a cubic chromium(100)/tetragonal ditantalum boride (001) stack was studied in r²SCAN+rVV10, where its interface separation energy equals 4.35 J/m^2, its minimum atom–atom distance between film and substrate equals 2.51 Å and its contact potential equals -1.23 eV. an orthorhombic Cu2SnTe3(101)/tetragonal barium peroxide (001) stack was studied in r²SCAN+rVV10 (remark: this method failed a lab check: work of separation), where its interface separation energy equals 0.590 J/m^2. an orthorhombic calcium metaniobate (100)/hexagonal zinc oxide (11-20) stack was studied in r²SCAN+rVV10, where its interface separation energy equals 1.45 J/m^2, its minimum atom–atom distance between film and substrate equals 2.03 Å and its interface dipole potential equals -3.72 eV. P42/mmc PtS(110) on I4/mmm Ca4P2O(110), fit 3 was studied in r²SCAN+rVV10, where its interface separation energy equals 1.56 J/m^2, its minimum atom–atom distance between film and substrate equals 2.22 Å and its interface dipole potential equals 3.03 eV. C2/c BiVO4(010) on R-3m Bi2GeTe4(0001) was studied in r²SCAN+rVV10, where its interface separation energy equals 0.318 J/m^2, its minimum atom–atom distance between film and substrate equals 3.11 Å and its interface dipole potential equals 0.247 eV. Within r²SCAN+rVV10, a hexagonal cadmium sulfide (0001)B/cubic indium arsenide (111)A stack is found to have an interface separation energy of 1.42 J/m^2, a minimum atom–atom distance between film and substrate of 2.58 Å and an interface dipole potential of 0.150 eV. Within r²SCAN+rVV10, Pnma Sb2S3(100) on Cmc21 HfGeTe4(010) is found to have an interface separation energy of 0.371 J/m^2, a minimum atom–atom distance between film and substrate of 3.51 Å and an interface dipole potential of 0.191 eV. Within r²SCAN+rVV10, a tetragonal Ba2Nb5O9(001)/rhombohedral iridium trifluoride (10-11) stack (remark: this method failed a lab check: work of separation) is found to have an interface separation energy of 2.98 J/m^2. a cubic rubidium hydride (100)/tetragonal K2HgO2(001) stack, lattice match 2 was studied in r²SCAN+rVV10, where its interface separation energy equals 0.185 J/m^2, its minimum atom–atom distance between film and substrate equals 2.92 Å and its interface dipole potential equals 0.303 eV. a tetragonal Ta2Ni(110)/cubic LiGa(111) stack was studied in r²SCAN+rVV10, where its interface separation energy equals 3.22 J/m^2, its minimum atom–atom distance between film and substrate equals 2.63 Å and its contact potential equals 0.812 eV. Within r²SCAN+rVV10, Pm-3m LaCd(110) on P63/mmc Nb2GaC(0001), fit 2 is found to have an interface separation energy of 2.86 J/m^2, a minimum atom–atom distance between film and substrate of 2.87 Å and a contact potential of -1.51 eV. Within r²SCAN+rVV10, a tetragonal TiAlN2(001) [rock salt (100)]/tetragonal AlGaAs2(001) [zincblende (100)] stack (remark: this method failed a lab check: work of separation) is found to have an interface separation energy of 1.80 J/m^2. Within r²SCAN+rVV10, Au(111) on Ta2C(01−11) (anti-CdI2 structure) is found to have a work of interfacial separation per unit area of 2.92 J/m^2, a work of adhesion W_ad (at most 2γ_metal) of 2.45 J/m^2, an equilibrium contact angle of 0 deg and a metal–substrate distance of 2.20 Å. Within r²SCAN+rVV10, a cubic ScPt(110)/cubic gold(110) stack is found to have an interface separation energy of 2.82 J/m^2, a minimum atom–atom distance between film and substrate of 2.65 Å and a contact potential of -1.33 eV. Within r²SCAN+rVV10, a hexagonal zirconium diboride (0001)/hexagonal NbAu2(10-10) stack is found to have an interface separation energy of 6.40 J/m^2, a minimum atom–atom distance between film and substrate of 2.32 Å and a contact potential of 2.06 eV. Within r²SCAN+rVV10, P-4m2 Ga2AsP(100) [zincblende (110)] on Fm-3m K2PtCl6(110) is found to have an interface separation energy of 0.277 J/m^2, a minimum atom–atom distance between film and substrate of 2.13 Å and an interface dipole potential of -0.826 eV. Within r²SCAN+rVV10, a cubic TmAu(110)/cubic ScPdSb(110) stack (remark: this method failed a lab check: work of separation) is found to have an interface separation energy of 2.16 J/m^2. the iron(110)/Si-ended lanthanum oxyorthosilicate (010) interface was studied in r²SCAN+rVV10 (remark: this method failed a lab check: a work of adhesion's change between two substrates), where its work of interfacial separation per unit area equals 1.12 J/m^2, its work of adhesion W_ad (at most 2γ_metal) equals 1.12 J/m^2 and its equilibrium contact angle equals 127 deg. a rhombohedral magnesium titanate (01-12)/rhombohedral strontium cyanamide (01-12) stack was studied in r²SCAN+rVV10, where its interface separation energy equals 0.946 J/m^2, its minimum atom–atom distance between film and substrate equals 2.15 Å and its interface dipole potential equals 1.03 eV. a cubic terbium arsenide (100)/cubic SnF3(100) stack was studied in r²SCAN+rVV10 (remark: this method failed a lab check: work of separation), where its interface separation energy equals 0.811 J/m^2. a tetragonal MnGa(001)/cubic rubidium calcium fluoride (100) stack was studied in r²SCAN+rVV10 (remark: this method failed a lab check: work of separation), where its interface separation energy equals 0.495 J/m^2. an orthorhombic Bi2GeO5(100)/cubic strontium titanate (100) stack was studied in r²SCAN+rVV10, where its interface separation energy equals 1.72 J/m^2, its minimum atom–atom distance between film and substrate equals 1.96 Å and its interface dipole potential equals 0.536 eV. Within r²SCAN+rVV10, a cubic sodium(100)/hexagonal LaZn5(10-10) stack is found to have an interface separation energy of 1.09 J/m^2, a minimum atom–atom distance between film and substrate of 2.86 Å and a contact potential of -1.53 eV. a trigonal AgScSe2(10-10)/trigonal lanthanum oxide (0001) stack, lattice match 2 was studied in r²SCAN+rVV10, where its interface separation energy equals 1.38 J/m^2, its minimum atom–atom distance between film and substrate equals 1.96 Å and its interface dipole potential equals 1.59 eV. a cubic magnesium silicide (111)/cubic sodium sulfide (111) stack was studied in r²SCAN+rVV10, where its interface separation energy equals 0.968 J/m^2, its minimum atom–atom distance between film and substrate equals 2.57 Å and its interface dipole potential equals 1.85 eV. bilayer TaSe2 was studied in r²SCAN+rVV10 (remark: this method failed a lab check: work of separation), where its separation work equals 0.358 J/m^2. the copper(111)/molybdenum monocarbide (10−10) interface was studied in r²SCAN+rVV10, where its work of interfacial separation per unit area equals 3.70 J/m^2, its work of adhesion W_ad (at most 2γ_metal) equals 3.70 J/m^2, its equilibrium contact angle equals 5.65 deg and its metal–substrate distance equals 1.66 Å. Within r²SCAN+rVV10, a cubic sodium selenide (111)/cubic zirconia(111) stack is found to have an interface separation energy of 0.308 J/m^2, a minimum atom–atom distance between film and substrate of 2.45 Å and an interface dipole potential of -0.374 eV. Within r²SCAN+rVV10, a hexagonal tantalum diboride (0001)/rhombohedral Ba3P2O8(0001) stack (remark: this method failed a lab check: work of separation) is found to have an interface separation energy of 0.466 J/m^2. Within r²SCAN+rVV10, a tetragonal zinc fluoride (110)/cubic TmNiSb(110) stack is found to have an interface separation energy of 1.18 J/m^2, a minimum atom–atom distance between film and substrate of 2.17 Å and an interface dipole potential of 1.39 eV. Within r²SCAN+rVV10, Pm-3n V3Sb(100) on Fm-3m La(100) is found to have an interface separation energy of 2.47 J/m^2, a minimum atom–atom distance between film and substrate of 2.81 Å and a contact potential of 0.704 eV. Within r²SCAN+rVV10, an orthorhombic titanium monosilicide (001)/hexagonal vanadium phosphide (10-10) stack is found to have an interface separation energy of 2.25 J/m^2, a minimum atom–atom distance between film and substrate of 2.20 Å and a contact potential of -0.916 eV.